{"formula": "Ge(110), with one H on each top Ge atom", "case": "etch step (*Ge)(*GeH)2GeBr + HBr(g) → (*GeH)2GeBr2 + *GeH (HBr breaking the Ge-Ge back bond), 1.36 nm² cell", "xc": "transition-state theory on HSE06-D3(BJ)//r2SCAN+rVV10 with a ωB97M-V cluster correction", "remark": "r2SCAN+rVV10 missed its lab check on barriers", "common logarithm of the rate in s⁻¹ per empty site for crossing the barrier from the gas at 1 Torr and 25 °C": -30.0, "common logarithm of the rate in s⁻¹ per empty site for crossing the barrier from the gas at 1 Torr and 250 °C": -15.5, "common logarithm of the rate in s⁻¹ per empty site for crossing the barrier from the gas at 1 Torr and 600 °C": -7.7, "log10 of the rate constant in s⁻¹ for reaction from the adsorbed state at 25 °C": -23.6, "log10 of the rate constant in s⁻¹ for reaction from the adsorbed state at 250 °C": -7.9}
{"formula": "OH-terminated SiO2(101) (α-cristobalite, single silanols, 4.9 OH nm⁻²)", "case": "etch step (*CH2)Si(CH3)3 + H2O(g) → *CH3 + Si(CH3)3(OH)(g) (H2O breaking the last Si-C back bond), lateral cell size: 1.63 nm²", "xc": "transition-state theory on HSE06-D3(BJ)//r2SCAN+rVV10", "remark": "r2SCAN+rVV10 missed its lab check on barriers", "common logarithm of the rate in s⁻¹ per empty site for crossing the barrier from the gas at 1 Torr and 25 °C": -26.3, "common logarithm of the rate in s⁻¹ per empty site for crossing the barrier from the gas at 1 Torr and 250 °C": -14.7, "common logarithm of the rate in s⁻¹ per empty site for crossing the barrier from the gas at 1 Torr and 600 °C": -8.4, "log10 of the rate constant in s⁻¹ for reaction from the adsorbed state at 25 °C": -24.8, "log10 of the rate constant in s⁻¹ for reaction from the adsorbed state at 250 °C": -9.3, "log10 of the rate constant in s⁻¹ for reaction from the adsorbed state at 600 °C": -1.0}